According to AM05, B1 ZnO (biaxially strained by +1.5% in the (110) plane, cell otherwise fixed) has a strain energy Es of 5.436 meV/atom and an average in-plane stress (tensile positive) of 5.659 GPa.
According to vdW-DF3-opt2, rhombohedral HfSnPtSe6 (space group R3, no. 146) ((0001)-plane biaxial strain: +1.2%) has a strain energy Es of 1.934 meV/atom and an average in-plane stress (tensile positive) of 1.197 GPa.